{"compound": "Rh₅CuAl₆", "space_group": "Cmmm", "method": "SevenNet-l3i5 (machine-learned potential)", "volume [Å³/atom]": 13.6}
{"compound": "Cu8Al", "space_group": "I4/mmm", "method": "r2SCAN", "volume [Å³/atom]": 11.7}
{"compound": "MgAl10O16", "space_group": "R3m", "system": "-0.8% uniaxial strain along [1-100]", "method": "PBEsol", "volume [Å³/atom]": 9.3}
{"compound": "V₃Se₂Te₄", "space_group": "P3m1", "method": "rev-vdW-DF2", "volume [Å³/atom]": 24.0}